Calculated properties

Cs2RbAsF6 (Fm-3m, No. 225), lead on the arsenic site (Pb_As), on 1 of 4 sublattice sites
functional: PBEsol
remark: doubtful: the moment doesn't fit the electron count, so bands are partly filled on this k-mesh
calculated widest band gap in the vicinity of the Fermi level: 3.509 eV
calculated E_gap (HOMO-LUMO): 0.000 eV

SnPtO4, germanium on the tin site (Ge_Sn) in a sheet, 25% Ge doping
functional: mBEEF
calculated widest band gap in the vicinity of the Fermi level: 2.527 eV
calculated E_gap (HOMO-LUMO): 2.527 eV